First-principles data

hexagonal Zr4SiC2S [P-6m2] by HSE06 => calculated band gap 0.00 eV